Calculated properties

[r²SCAN] Hf3Cr2Mn7 (C2/m, No. 12) (remark: doubtful: the cell may not be fully relaxed): largest spin moment on one atom = 3.364 μB
[r2SCAN+rVV10] BaPd2InAl (P4/nmm, No. 129): formation energy = -0.70 eV per atom
[HSE06] HfTa5C6 (P4/mmm, No. 123), neutral C vacancy defect (VC) (site 2 of 4), 48-atom simulation cell, with respect to the elemental phases (remark: doubtful: it includes the strain energy of another functional's geometry): formation energy = 0.88 eV
[GGA-PBEsol] Au5BiS4 (P-1, No. 2), (100) surface, film thickness 12.1 Å: electron affinity = 4.68 eV
[rVV10] As14Be2Te19 (P1, No. 1), distant pair (remark: doubtful: the cells may differ in a second way, such as a distortion that only some of them made, so their differences needn't come from the stated change): interaction energy of the pair (negative for attraction) = -2.416 eV
[BEEF-vdW] Mn3CuIn4 (I4/mmm, No. 139) (remark: not the ground state; doubtful): energy of mixing from MnIn and CuIn in the P4/mmm structure = -9.017 meV/atom
[HSE06] Ta3TiC3Si (Cm, No. 8): theoretical band gap = 0.00 eV
[rVV10] CoS2O6F2 (P-3), sheet, 1 layer: electron affinity = 5.76 eV
[r2SCAN+SOC] LaNi3Cu2 (P6/mmm, No. 191), neutral La self-interstitial (La_i), 36-atom simulation cell, with respect to the elemental phases (remark: doubtful: it includes the strain energy of another functional's geometry): formation energy = 0.85 eV
[HSE06] LaPdAgSn2 (P4/nmm, No. 129), neutral Pd vacancy defect (VPd), 30-atom simulation cell: density of states within about 0.4 eV of the Fermi level = 0.363 states/eV per atom
[r²SCAN] SrTe3 (P-421m, No. 113): volume = 33.7 Å³ per atom
[HSEsol] MgTeMoO6, substitutional Ta impurity at the Mo site (TaMo) in a sheet, 1 out of 4: theoretical widest gap near the Fermi level = 2.600 eV, theoretical gap between filled and empty levels = 0.982 eV, net spin moment of the cell = 1 μB, largest spin moment on one atom = 0.221 μB
[WC+SOC] YScSb2, slab cut parallel to the (001) plane, ~8 Å thick ({110} of the parent cubic lattice): density of states within about 0.2 eV of the Fermi level = 0.269 states/eV per atom
[HSEsol] RbCaSb, slab cut parallel to the (100) plane, ~11 Å thick, outermost Ca replaced by Mg: ionization energy = 4.08 eV
[TPSS] PdNiSb (F-43m, No. 216), substitutional Pb impurity at the Sb site (PbSb), 1 out of 8 (remark: doubtful: it includes the strain energy of another functional's geometry): substitution energy = 0.85 eV
[GGA-PBEsol] MgCd4SeTe4 (Cm, No. 8): lowest optical phonon at the zone centre (negative if imaginary) = 32.67 cm⁻¹